Calculated properties

crystal, space group, system, method, remark, result
YHOSe, #11, -, DFT-HSE06, -, unit-cell parameter a 5.699 angstrom; unit-cell parameter b 3.999 angstrom; lattice constant c 6.459 angstrom; mass density 4.579 g/cm³; average nearest-neighbor distance 1.769 angstrom; conventional-cell β 114.3 degrees
ScBi2SbSe6, Cm, -, DFT (LDA), -, effective mass of electrons 0.28 m₀
Ba2YS3, #12, -, DFT-PBEsol, -, compression modulus 61 GPa
Ca3Pt2Rh2Ge4, #71, -, DFT (LDA), -, mean density of states in a window of roughly ±0.4 eV centred on EF 0.411 states/eV per atom
BeGeN2, -, "(110) film, about 7 Å thick (on the ordered crystal's own axes)", DFT-HSE06, -, ionization potential (IP) 6.65 eV
Cs2K2CdP2(11-20) slab, #166, 11.5 Å film, DFT-HSE06, -, surface energy σ 0.24 J/m²
MgY2Se3(100) slab, #139, 7.9 Å film, DFT-r2SCAN, -, mean density of states in a window of roughly ±0.2 eV centred on EF 0.453 states/eV per atom
Zr4AuGe(101) slab, #124, 6.3 Å film, DFT (LDA), -, mean density of states in a window of roughly ±0.2 eV centred on EF 1.279 states/eV per atom
CrSi, P4/nmm, "(100) surface, 10.5 Å film", DFT (LDA), -, mean density of states in a window of roughly ±0.2 eV centred on EF 0.721 states/eV per atom; spin polarisation of the electronic states near the Fermi level 16.68 %; largest on-site spin moment 2.385 μ_B
potassium tribromide(11-20) slab, #166, 10.6 Å film, TASK, -, ionization potential (IP) 6.57 eV
Zr6FeGa2, #189, "neutral antisite Fe on the Zr sublattice (Fe_Zr) (14-fold site), 27-atom cell", DFT-r2SCAN, -, largest atomic shift in the host crystal 0.181 angstrom
wurtz-stannite Cu2HgSiS4, -, "substitutional As on the Si site (As_Si), 1 in 4", DFT-PBEsol, -, computed largest Eg near the Fermi energy 0.360 eV; computed gap between the highest occupied and lowest unoccupied levels 0.000 eV
Mo3VS5Se3, P3m1, "neutral Se vacancy (site 2 of 3), 36-atom cell", r²SCAN+D3(BJ), -, mean density of states in a window of roughly ±0.4 eV centred on EF 0.137 states/eV per atom; spin polarisation of the electronic states near the Fermi level -34.65 %; M_tot per cell 2.885 μ_B; largest on-site spin moment 0.959 μ_B
manganese mononitride, #139, "substitutional O on the N site (O_N), 1 in 16", DFT-PBEsol, -, unit-cell parameter a 2.905 angstrom; lattice constant c 4.052 angstrom; ⟨d⟩ from the doped site to its 6 NNs 2.143 angstrom; relative change in mean atomic volume 0.589 %
FrKCl2(11-20) slab, #166, 7.0 Å film, DFT-PBEsol, -, computed minimum vertical band gap 3.777 eV
SrMg3La2, #123, -, MS1, -, mean density of states in a window of roughly ±0.2 eV centred on EF 0.854 states/eV per atom
Bi12SnO20, #197, "substitutional P on the O site (P_O) (3-fold site), 1 in 20", DSH, -, computed gap between the highest occupied and lowest unoccupied levels 1.710 eV; M_tot per cell 1 μ_B; largest on-site spin moment 0.587 μ_B
AsNF2, Cmc21, -, PBEsol+D3(BJ), -, GH 16.27 GPa; E_Hill 40.85 GPa; Poisson's ratio (Hill) 0.255
Sc3SnO, #127, -, DFT-r2SCAN, -, unit-cell parameter a 6.146 angstrom; lattice constant c 4.673 angstrom; mass density 5.072 g/cm³; average nearest-neighbor distance 2.380 angstrom; minimum atomic pair distance r_min 2.209 angstrom
La2C2O(010) slab, #15, 8.6 Å film, SevenNet-l3i5 (machine-learned potential), -, surface energy σ 0.64 J/m²
Sr2SbBr, R-3m, -, DFT-PBEsol, doubtful, effective mass of electrons 0.22 m₀
Ta2W, -, "(110) thin film, about 9 Å thick ({611} on the underlying cubic axes), with Mo for the outermost W", BEEF-vdW, -, work function φ 3.89 eV
Ir4Rh4Zn4AlIn3, P-43m, -, DFT-r2SCAN, -, GH 88.38 GPa; E_Hill 231.7 GPa; elastic modulus C11 292.8 GPa; elastic modulus C12 159.8 GPa; elastic modulus C44 106.9 GPa; alloy formation enthalpy from the P-43m parent compounds IrRhZnAl and IrRhZnIn 32.80 meV per atom
LiZnCl3, #12, "neutral Zn vacancy defect (Vac_Zn), 30-atom cell, from the pure elements", r²SCAN+D3(BJ), -, defect formation energy 5.86 eV
CaMo6Te6, #174, "neutral Te vacancy defect (Vac_Te) (site 1 of 2), 26-atom cell, from the pure elements", revTPSS, doubtful: it includes the strain energy of another functional's geometry, defect formation energy 2.76 eV
MgZrN2, #62, -, PET-OMat-S (machine-learned potential), -, mean atomic volume 13.5 Å^3/atom
CrPd4(110) slab, #87, 4.3 Å film, DFT-r2SCAN, not the ground state, average nearest-neighbor distance 2.638 angstrom; slab thickness d between the centres of the outermost atoms 3.108 angstrom; minimum atomic pair distance r_min 2.618 angstrom
TaFe4In, #216, "neutral antisite In on the Fe sublattice (In_Fe), 24-atom cell", DFT-HSE06, -, mean density of states in a window of roughly ±0.4 eV centred on EF 0.300 states/eV per atom; spin polarisation of the electronic states near the Fermi level -55.88 %; M_tot per cell 35.16 μ_B; largest on-site spin moment 2.913 μ_B
Mg3MnN3, #63, "neutral N vacancy defect (Vac_N) (5-fold site), 28-atom cell", DFT-HSE06, -, computed largest Eg near the Fermi energy 0.565 eV; computed gap between the highest occupied and lowest unoccupied levels 0.565 eV; M_tot per cell 1 μ_B; largest on-site spin moment 3.311 μ_B
Bi2Sb3GaTe9, Cm, "sheet, 1 layer", r²SCAN+D3(BJ), -, formation energy from the elements -0.11 eV/atom
NbRhPtZn, #119, "neutral antisite Zn on the Pt sublattice (Zn_Pt), 32-atom cell, from the pure elements", DFT-PBEsol, -, defect formation energy 1.49 eV
La4InGa3(11-20) slab, #166, 10.6 Å film, DFT-PBEsol, "doubtful: the cells may differ in a second way, such as a distortion that only some of them made, so their differences needn't come from the stated change", mean density of states in a window of roughly ±0.2 eV centred on EF 0.802 states/eV per atom